DFT results

According to DFT-r2SCAN, an O atom (bonded to 1 Ga and 3 Zn; 2.76 Å from the defect) at interstitial H (charge -1; as H on metal; nearest metals Zn at 1.6 Å, In at 1.9 Å, Zn at 2.9 Å, In at 3.1 Å and Ga at 3.2 Å) in amorphous InGaZnO4 (cooled at 270 K/ps) (remark: not checked against measurements; a learned potential made the glass; usually not the lowest form at this charge; without the cell's charged background, about 0.2 eV higher per unit of positive charge; with the core hole its sign may differ) has an initial-state O 1s binding-energy shift (relative to its element's mean in the defect-free film) of -0.03 eV and an initial-state O 1s binding-energy shift (relative to the same atom without the defect) of -0.24 eV.